{"compound": "the first transition state in the aqueous cleavage of the B-O bond of B(OH)2-OB(OH)2 (a cluster model of B2O3) by water (helped by H3PO4)", "system": "3 further explicit waters, etchant at 1 mol/L, associative path; at this point: B-O forms", "method": "ωB97M-V/SMD//B3LYP-D4", "B-O Wiberg bond order (bond to the leaving group)": 0.86, "intrinsic atomic orbital charge on the central B [e]": 0.95, "intrinsic atomic orbital charge on the leaving O [e]": -0.73, "B-O Wiberg bond order (forming bond)": 0.25}
{"compound": "aqueous [B(OH)F2-OSiH3]⁻", "system": "prior to attack on the bond marked by the dash", "method": "ωB97M-V/SMD//B3LYP-D4", "remark": "continuum solvation is poor at so high a charge", "B-O Wiberg bond order (bond to the leaving group)": 0.78, "intrinsic atomic orbital charge on the central B [e]": 1.00, "intrinsic atomic orbital charge on the leaving O [e]": -0.93, "HOMO energy [eV]": -10.496, "LUMO energy (may be a diffuse state) [eV]": 0.838}
{"compound": "third intermediate in the aqueous cleavage of the B-O bond of B(OH)F-OSi(OH)3 (a cluster model of borosilicate glass) by water", "system": "3 further explicit waters, in pure water, associative path; at this point: adduct", "method": "ωB97M-V/SMD//B3LYP-D4", "B-O Wiberg bond order (bond to the leaving group)": 0.58, "intrinsic atomic orbital charge on the central B [e]": 0.97, "intrinsic atomic orbital charge on the leaving O [e]": -0.79}
{"compound": "first intermediate in the aqueous cleavage of the B-O bond of B(OH)2-OSi(OH)3 (a cluster model of borosilicate glass) by acid hydrolysis with H3O⁺", "system": "3 further explicit waters, etchant at 1 mol/L, associative path; at this point: adduct", "method": "ωB97M-V/SMD//B3LYP-D4", "B-O Wiberg bond order (bond to the leaving group)": 0.82, "intrinsic atomic orbital charge on the central B [e]": 0.93, "intrinsic atomic orbital charge on the leaving O [e]": -0.89}
{"compound": "the second transition state in the aqueous cleavage of the B-O bond of BF2-OSi(OH)3 (a cluster model of borosilicate glass) by water (helped by H3PO4)", "system": "3 further explicit waters, etchant at 1 mol/L, associative path; at this point: 2 H transfers", "method": "ωB97M-V/SMD//B3LYP-D4", "B-O Wiberg bond order (bond to the leaving group)": 0.62, "intrinsic atomic orbital charge on the central B [e]": 1.03, "intrinsic atomic orbital charge on the leaving O [e]": -0.82}
{"compound": "the first transition state in the aqueous cleavage of the B-O bond of B(OH)2-OPO(OH)2 (a cluster model of borophosphosilicate glass) by F⁻", "system": "3 further explicit waters, etchant at 1 mol/L, associative path; at this point: B-F forms and H transfer", "method": "ωB97M-V/SMD//B3LYP-D4", "B-O Wiberg bond order (bond to the leaving group)": 0.81, "intrinsic atomic orbital charge on the central B [e]": 0.93, "intrinsic atomic orbital charge on the leaving O [e]": -0.85, "B-F Wiberg bond order (forming bond)": 0.25}
{"compound": "first transition state in the aqueous cleavage of the B-O bond of B(OH)F-OSi(OH)3 (a cluster model of borosilicate glass) by HF with H3O⁺", "system": "3 further explicit waters, etchant at 1 mol/L, its parts already together, associative path; at this point: B-F forms and H transfer", "method": "ωB97M-V/SMD//B3LYP-D4", "B-O Wiberg bond order (bond to the leaving group)": 0.92, "intrinsic atomic orbital charge on the central B [e]": 1.03, "intrinsic atomic orbital charge on the leaving O [e]": -0.87, "B-F Wiberg bond order (forming bond)": 0.24}
{"compound": "aqueous [B(OH)2F-OSiH3]⁻", "system": "prior to attack on the bond marked by the dash", "method": "ωB97M-V/SMD//B3LYP-D4", "B-O Wiberg bond order (bond to the leaving group)": 0.75, "intrinsic atomic orbital charge on the central B [e]": 0.94, "intrinsic atomic orbital charge on the leaving O [e]": -0.94, "HOMO energy [eV]": -10.067, "LUMO energy (may be a diffuse state) [eV]": 0.826}
{"compound": "first transition state in the aqueous cleavage of the B-O bond of [B(OH)2F-OSiH3]⁻ (a cluster model of borosilicate glass) by OH⁻", "system": "3 further explicit waters, etchant at 1 mol/L, dissociative path; at this point: B-O breaks", "method": "ωB97M-V/SMD//B3LYP-D4", "remark": "continuum solvation is poor at so high a charge", "B-O Wiberg bond order (bond to the leaving group)": 0.27, "intrinsic atomic orbital charge on the central B [e]": 0.90, "intrinsic atomic orbital charge on the leaving O [e]": -1.00}
{"compound": "second transition state in the aqueous cleavage of the B-O bond of B(OH)2-OSi(OH)3 (a cluster model of borosilicate glass) by water (helped by HF)", "system": "3 further explicit waters, etchant at 1 mol/L, associative path; at this point: B-O breaks and 3 H transfers", "method": "ωB97M-V/SMD//B3LYP-D4", "B-O Wiberg bond order (bond to the leaving group)": 0.53, "intrinsic atomic orbital charge on the central B [e]": 0.90, "intrinsic atomic orbital charge on the leaving O [e]": -0.82}
{"compound": "second reaction intermediate (IM2) in the aqueous-phase B–O scission of the B2O3 model cluster B(OH)2-OB(OH)2 by HF", "system": "3 further explicit waters, etchant at 1 mol/L, associative path; at this point: adduct", "method": "ωB97M-V/SMD//B3LYP-D4", "B-O Wiberg bond order (bond to the leaving group)": 0.48, "intrinsic atomic orbital charge on the central B [e]": 0.99, "intrinsic atomic orbital charge on the leaving O [e]": -0.65, "B-F Wiberg bond order (new bond)": 0.75}
{"compound": "first transition state in the aqueous cleavage of the B-O bond of B(OH)2-OSi(OH)3 (a cluster model of borosilicate glass) by H3PO4 with H3O⁺", "system": "3 further explicit waters, etchant at 1 mol/L, its parts already together, associative path; at this point: B-O forms", "method": "ωB97M-V/SMD//B3LYP-D4", "B-O Wiberg bond order (bond to the leaving group)": 0.84, "intrinsic atomic orbital charge on the central B [e]": 0.90, "intrinsic atomic orbital charge on the leaving O [e]": -0.89, "B-O Wiberg bond order (forming bond)": 0.40}
{"compound": "first intermediate in the aqueous cleavage of the B-O bond of BF2-OSi(OH)3 (a cluster model of borosilicate glass) by F⁻", "system": "3 further explicit waters, etchant at 1 mol/L, associative path; at this point: adduct", "method": "ωB97M-V/SMD//B3LYP-D4", "B-O Wiberg bond order (bond to the leaving group)": 0.82, "intrinsic atomic orbital charge on the central B [e]": 1.03, "intrinsic atomic orbital charge on the leaving O [e]": -0.92}
{"compound": "second transition state in the aqueous cleavage of the B-O bond of B(OH)F-OSi(OH)3 (a cluster model of borosilicate glass) by HF", "system": "3 further explicit waters, etchant at 1 mol/L, associative path; at this point: H transfer", "method": "ωB97M-V/SMD//B3LYP-D4", "B-O Wiberg bond order (bond to the leaving group)": 0.60, "intrinsic atomic orbital charge on the central B [e]": 1.03, "intrinsic atomic orbital charge on the leaving O [e]": -0.82}
{"compound": "the second intermediate in the aqueous cleavage of the B-O bond of B(OH)2-OSi(OH)3 (a cluster model of borosilicate glass) by HF with H3O⁺", "system": "3 further explicit waters, etchant at 1 mol/L, its parts already together, associative path; at this point: adduct", "method": "ωB97M-V/SMD//B3LYP-D4", "B-O Wiberg bond order (bond to the leaving group)": 0.83, "intrinsic atomic orbital charge on the central B [e]": 0.98, "intrinsic atomic orbital charge on the leaving O [e]": -0.90, "B-F Wiberg bond order (new bond)": 0.73}
{"compound": "first transition state in the aqueous cleavage of the B-O bond of B(OH)F-OSi(OH)3 (a cluster model of borosilicate glass) by water", "system": "3 further explicit waters, in pure water, associative path; at this point: B-O forms", "method": "ωB97M-V/SMD//B3LYP-D4", "B-O Wiberg bond order (bond to the leaving group)": 0.92, "intrinsic atomic orbital charge on the central B [e]": 1.00, "intrinsic atomic orbital charge on the leaving O [e]": -0.88, "B-O Wiberg bond order (forming bond)": 0.21}